{"compound": "an adlayer of NiCp on Al-terminated Ni2Al3(10-11)", "system": "1.21 nm² cell", "method": "optB88-vdW//rev-vdW-DF2", "remark": "not checked against measurements; a forced packing, past saturation", "integral formation energy per adsorbate at 5.0 nm⁻², Ni(s)/CH₄(g)/H₂(g) references [eV]": 5.06}
{"compound": "CH₃CH(CH₂)CH₃ adsorbed on Al/Ru-terminated RuAl(110)", "system": "1.01 nm² cell", "method": "r2SCAN+rVV10//rev-vdW-DF2", "remark": "not checked against measurements; a forced packing, past saturation; the slab's lower magnetic state isn't used", "integral formation energy per adsorbate at 5.9 nm⁻², CH₄(g)/H₂(g) references [eV]": 3.02, "integral formation energy per adsorbate at 6.9 nm⁻², CH₄(g)/H₂(g) references [eV]": 3.95, "integral formation energy per adsorbate at 7.9 nm⁻², CH₄(g)/H₂(g) references [eV]": 5.04}
{"compound": "adlayer of acac on Al/Cu-terminated θ-CuAl2(101)", "system": "1.88 nm² cell, acac: acetylacetonate", "method": "RPBE//rev-vdW-DF2", "remark": "not checked against measurements; the surface itself rearranges; at best metastable in rev-vdW-DF2", "coverage-dependent average formation energy per adsorbate, θ = 3.7 nm⁻², relative to CH₄, H₂O and H₂ in the gas phase [eV]": 6.04}
{"compound": "SiF(ads) on Ir(100)", "system": "1.19 nm² cell", "method": "rev-vdW-DF2", "remark": "at best metastable in rev-vdW-DF2; a forced packing, past saturation", "coverage-dependent average formation energy per adsorbate, θ = 14.3 nm⁻², relative to HF, SiH₄ and H₂ in the gas phase [eV]": -2.54}